First-principles data

V4Rh5Pt4 in I4/m, #87 | r2SCAN meta-GGA | vanadium electric field gradient (V_zz) 0.81 ×10²¹ V/m² | EFG asymmetry parameter η at the V site 0.59 | V quadrupolar coupling constant C_Q (absolute value) 1.02 MHz | highest zero-field quadrupole resonance frequency of the V nuclei 0.210 MHz
SrCeTi2O6 in I-42m, #121 | r2SCAN+U | strontium electric field gradient (V_zz) -4.98 ×10²¹ V/m² | EFG asymmetry parameter η at the Sr site 0.00 | Sr quadrupolar coupling constant C_Q (absolute value) 36.7 MHz | highest zero-field quadrupole resonance frequency of the Sr nuclei 6.12 MHz | titanium electric field gradient (V_zz) -0.66 ×10²¹ V/m² | EFG asymmetry parameter η at the Ti site 0.00
KBaGaF6 in P312, #149 | r2SCAN meta-GGA | potassium electric field gradient (V_zz) 3.19 ×10²¹ V/m² | EFG asymmetry parameter η at the K site 0.00 | K quadrupolar coupling constant C_Q (absolute value) 4.65 MHz | highest zero-field quadrupole resonance frequency of the K nuclei 2.33 MHz | barium electric field gradient (V_zz) 0.109 ×10²¹ V/m² | EFG asymmetry parameter η at the Ba site 0.00
KPH4 in Cmcm, #63 | r2SCAN meta-GGA | potassium electric field gradient (V_zz) -3.44 ×10²¹ V/m² | EFG asymmetry parameter η at the K site 0.02 | K quadrupolar coupling constant C_Q (absolute value) 5.02 MHz | highest zero-field quadrupole resonance frequency of the K nuclei 2.51 MHz | phosphorus electric field gradient (V_zz) -13.1 ×10²¹ V/m² | EFG asymmetry parameter η at the P site 0.74
Hf2SbTe2 in R-3m, #166 | r2SCAN+rVV10 | hafnium electric field gradient (V_zz) -3.94 ×10²¹ V/m² | EFG asymmetry parameter η at the Hf site 0.00 | Hf quadrupolar coupling constant C_Q (absolute value) 321 MHz | highest zero-field quadrupole resonance frequency of the Hf nuclei 68.9 MHz | antimony electric field gradient (V_zz) -2.80 ×10²¹ V/m² | EFG asymmetry parameter η at the Sb site 0.00
YCuSn in P63mc, #186 | r2SCAN meta-GGA | yttrium electric field gradient (V_zz) -1.54 ×10²¹ V/m² | EFG asymmetry parameter η at the Y site 0.00 | copper electric field gradient (V_zz) 0.46 ×10²¹ V/m² | EFG asymmetry parameter η at the Cu site 0.00 | Cu quadrupolar coupling constant C_Q (absolute value) 2.47 MHz | highest zero-field quadrupole resonance frequency of the Cu nuclei 1.23 MHz
Cu3Mo2O8(OH)2 in P-1, #2 | r2SCAN+U | molybdenum electric field gradient (V_zz) -2.74 ×10²¹ V/m² | EFG asymmetry parameter η at the Mo site 0.38 | Mo quadrupolar coupling constant C_Q (absolute value) 1.46 MHz | highest zero-field quadrupole resonance frequency of the Mo nuclei 0.425 MHz | hydrogen electric field gradient (V_zz) 3.90 ×10²¹ V/m² | EFG asymmetry parameter η at the H site 0.01
Fe2Co in Cmcm, #63 | r2SCAN meta-GGA | cobalt electric field gradient (V_zz) 0.26 ×10²¹ V/m² | EFG asymmetry parameter η at the Co site 0.09 | Co quadrupolar coupling constant C_Q (absolute value) 2.62 MHz | highest zero-field quadrupole resonance frequency of the Co nuclei 0.561 MHz
Zr3ZnAl3Ge2 in P-62m, #189 | r2SCAN meta-GGA | zirconium electric field gradient (V_zz) -0.98 ×10²¹ V/m² | EFG asymmetry parameter η at the Zr site 0.30 | Zr quadrupolar coupling constant C_Q (absolute value) 4.16 MHz | highest zero-field quadrupole resonance frequency of the Zr nuclei 1.23 MHz | zinc electric field gradient (V_zz) 0.20 ×10²¹ V/m² | EFG asymmetry parameter η at the Zn site 0.00
Na2HAt in P4/nmm, #129 | r2SCAN meta-GGA | hydrogen electric field gradient (V_zz) -0.01 ×10²¹ V/m² | EFG asymmetry parameter η at the H site 0.00 | H quadrupolar coupling constant C_Q (absolute value) 0.0007 MHz | highest zero-field quadrupole resonance frequency of the H nuclei 0.0005 MHz | astatine electric field gradient (V_zz) -4.83 ×10²¹ V/m² | EFG asymmetry parameter η at the At site 0.00
CsCuZnTe2 in Cmme, #67 | r2SCAN+rVV10 | tellurium electric field gradient (V_zz) 9.04 ×10²¹ V/m² | EFG asymmetry parameter η at the Te site 0.60
MgHfCo4 in F-43m, #216 | r2SCAN meta-GGA | magnesium electric field gradient (V_zz) 0.00 ×10²¹ V/m² | hafnium electric field gradient (V_zz) 0.00 ×10²¹ V/m² | cobalt electric field gradient (V_zz) -3.36 ×10²¹ V/m² | EFG asymmetry parameter η at the Co site 0.00 | Co quadrupolar coupling constant C_Q (absolute value) 34.2 MHz | highest zero-field quadrupole resonance frequency of the Co nuclei 7.32 MHz
K7SrGd2B15O30 in R32, #155 | r2SCAN meta-GGA | strontium electric field gradient (V_zz) -12.1 ×10²¹ V/m² | EFG asymmetry parameter η at the Sr site 0.00 | Sr quadrupolar coupling constant C_Q (absolute value) 89.6 MHz | highest zero-field quadrupole resonance frequency of the Sr nuclei 14.9 MHz | gadolinium electric field gradient (V_zz) -8.95 ×10²¹ V/m² | EFG asymmetry parameter η at the Gd site 0.00
CsEuFeO3 in Cmcm, #63 | r2SCAN+U | cesium electric field gradient (V_zz) -6.38 ×10²¹ V/m² | EFG asymmetry parameter η at the Cs site 0.57 | Cs quadrupolar coupling constant C_Q (absolute value) 0.529 MHz | highest zero-field quadrupole resonance frequency of the Cs nuclei 0.109 MHz | iron electric field gradient (V_zz) -12.2 ×10²¹ V/m² | EFG asymmetry parameter η at the Fe site 0.00
Tl2GeBr4 in C2/m, #12 | r2SCAN+rVV10 | thallium electric field gradient (V_zz) -4.06 ×10²¹ V/m² | EFG asymmetry parameter η at the Tl site 0.93 | germanium electric field gradient (V_zz) -1.99 ×10²¹ V/m² | EFG asymmetry parameter η at the Ge site 0.59 | Ge quadrupolar coupling constant C_Q (absolute value) 9.44 MHz | highest zero-field quadrupole resonance frequency of the Ge nuclei 1.53 MHz
HfZrTiNiPd3As4 in Pm, #6 | r2SCAN meta-GGA | nickel electric field gradient (V_zz) 3.36 ×10²¹ V/m² | EFG asymmetry parameter η at the Ni site 0.24 | Ni quadrupolar coupling constant C_Q (absolute value) 13.1 MHz | highest zero-field quadrupole resonance frequency of the Ni nuclei 6.63 MHz
Pd9CuSb2 in P4/mmm | r2SCAN meta-GGA | copper electric field gradient (V_zz) -0.47 ×10²¹ V/m² | EFG asymmetry parameter η at the Cu site 0.00 | Cu quadrupolar coupling constant C_Q (absolute value) 2.51 MHz | highest zero-field quadrupole resonance frequency of the Cu nuclei 1.25 MHz | antimony electric field gradient (V_zz) -1.64 ×10²¹ V/m² | EFG asymmetry parameter η at the Sb site 0.00
Ca2NiN2 in C2/m | r2SCAN meta-GGA | nickel electric field gradient (V_zz) -11.1 ×10²¹ V/m² | EFG asymmetry parameter η at the Ni site 0.68 | Ni quadrupolar coupling constant C_Q (absolute value) 43.3 MHz | highest zero-field quadrupole resonance frequency of the Ni nuclei 23.2 MHz
YPtCuAl2 in I4mm, #107 | r2SCAN meta-GGA | aluminum electric field gradient (V_zz) 0.97 ×10²¹ V/m² | EFG asymmetry parameter η at the Al site 0.47 | Al quadrupolar coupling constant C_Q (absolute value) 3.42 MHz | highest zero-field quadrupole resonance frequency of the Al nuclei 0.988 MHz
MnZrO4 in P2/c | r2SCAN+U | manganese electric field gradient (V_zz) 2.22 ×10²¹ V/m² | EFG asymmetry parameter η at the Mn site 0.01 | Mn quadrupolar coupling constant C_Q (absolute value) 17.7 MHz | highest zero-field quadrupole resonance frequency of the Mn nuclei 5.31 MHz | zirconium electric field gradient (V_zz) -11.8 ×10²¹ V/m² | EFG asymmetry parameter η at the Zr site 0.49
cubic antiperovskite Sr3GeO in Pm-3m, #221 | r2SCAN+rVV10 | strontium electric field gradient (V_zz) -8.44 ×10²¹ V/m² | EFG asymmetry parameter η at the Sr site 0.00 | Sr quadrupolar coupling constant C_Q (absolute value) 62.3 MHz | highest zero-field quadrupole resonance frequency of the Sr nuclei 10.4 MHz | germanium electric field gradient (V_zz) 0.00 ×10²¹ V/m² | oxygen electric field gradient (V_zz) 0.00 ×10²¹ V/m²
ErCoSi in Pnma, #62 | r2SCAN meta-GGA | cobalt electric field gradient (V_zz) 4.87 ×10²¹ V/m² | EFG asymmetry parameter η at the Co site 0.93 | Co quadrupolar coupling constant C_Q (absolute value) 49.5 MHz | highest zero-field quadrupole resonance frequency of the Co nuclei 9.61 MHz | silicon electric field gradient (V_zz) 1.49 ×10²¹ V/m² | EFG asymmetry parameter η at the Si site 0.54
Mg5Zn4Ga in P4/mmm, #123 | r2SCAN meta-GGA | gallium electric field gradient (V_zz) -1.17 ×10²¹ V/m² | EFG asymmetry parameter η at the Ga site 0.00 | Ga quadrupolar coupling constant C_Q (absolute value) 4.84 MHz | highest zero-field quadrupole resonance frequency of the Ga nuclei 2.42 MHz
Na3LaI6 in C2 | r2SCAN+rVV10 | lanthanum electric field gradient (V_zz) -0.92 ×10²¹ V/m² | EFG asymmetry parameter η at the La site 0.43 | La quadrupolar coupling constant C_Q (absolute value) 4.58 MHz | highest zero-field quadrupole resonance frequency of the La nuclei 0.962 MHz
YTe2 in C2/m, #12 | r2SCAN+rVV10 | yttrium electric field gradient (V_zz) 1.15 ×10²¹ V/m² | EFG asymmetry parameter η at the Y site 0.38
La4GeAsI2 in P2/m, #10 | r2SCAN+rVV10 | germanium electric field gradient (V_zz) 2.78 ×10²¹ V/m² | EFG asymmetry parameter η at the Ge site 0.14 | Ge quadrupolar coupling constant C_Q (absolute value) 13.2 MHz | highest zero-field quadrupole resonance frequency of the Ge nuclei 2.19 MHz | arsenic electric field gradient (V_zz) 3.10 ×10²¹ V/m² | EFG asymmetry parameter η at the As site 0.18
CaPd5Ga2 in Immm, #71 | r2SCAN meta-GGA | calcium electric field gradient (V_zz) 1.35 ×10²¹ V/m² | EFG asymmetry parameter η at the Ca site 0.13 | Ca quadrupolar coupling constant C_Q (absolute value) 1.33 MHz | highest zero-field quadrupole resonance frequency of the Ca nuclei 0.285 MHz | gallium electric field gradient (V_zz) 4.83 ×10²¹ V/m² | EFG asymmetry parameter η at the Ga site 0.89
copper hydrogen selenite in P21/c, #14 | r2SCAN+U | copper electric field gradient (V_zz) -15.4 ×10²¹ V/m² | EFG asymmetry parameter η at the Cu site 0.05 | Cu quadrupolar coupling constant C_Q (absolute value) 82.2 MHz | highest zero-field quadrupole resonance frequency of the Cu nuclei 41.1 MHz | hydrogen electric field gradient (V_zz) 2.83 ×10²¹ V/m² | EFG asymmetry parameter η at the H site 0.15
Cu3WSe4 in P-43m, #215 | r2SCAN meta-GGA | copper electric field gradient (V_zz) -2.09 ×10²¹ V/m² | EFG asymmetry parameter η at the Cu site 0.00 | Cu quadrupolar coupling constant C_Q (absolute value) 11.1 MHz | highest zero-field quadrupole resonance frequency of the Cu nuclei 5.57 MHz | tungsten electric field gradient (V_zz) 0.00 ×10²¹ V/m² | selenium electric field gradient (V_zz) -0.55 ×10²¹ V/m²
Ba6Pd2TlBr3 in C2/m, #12 | r2SCAN+rVV10 | thallium electric field gradient (V_zz) -39.1 ×10²¹ V/m² | EFG asymmetry parameter η at the Tl site 0.79
NiGeAs4 in P21/c, #14 | r2SCAN meta-GGA | nickel electric field gradient (V_zz) -1.27 ×10²¹ V/m² | EFG asymmetry parameter η at the Ni site 0.48 | Ni quadrupolar coupling constant C_Q (absolute value) 4.98 MHz | highest zero-field quadrupole resonance frequency of the Ni nuclei 2.58 MHz | germanium electric field gradient (V_zz) -1.23 ×10²¹ V/m² | EFG asymmetry parameter η at the Ge site 0.70
BaAgTe2 in P4/nmm | r2SCAN+rVV10 | silver electric field gradient (V_zz) 0.22 ×10²¹ V/m² | EFG asymmetry parameter η at the Ag site 0.00 | barium electric field gradient (V_zz) -0.75 ×10²¹ V/m² | EFG asymmetry parameter η at the Ba site 0.00 | Ba quadrupolar coupling constant C_Q (absolute value) 4.29 MHz | highest zero-field quadrupole resonance frequency of the Ba nuclei 2.15 MHz